Computed values

[r2SCAN+rVV10] β-Si3N4(0001) with 6.0 Si-H and 6.0 NH per nm², surface N atom (bonded to H and 2 Si; 0.2 Å below the surface's top heavy atom; one of 9 alike): N–H bond length = 1.01 Å, N–Si bond length = 1.72 Å